{"formula": "Rh-Cu compound Rh3Cu7", "sg": "Cm, #8", "xc": "PBEsol", "enthalpy of formation [eV/atom]": 0.06}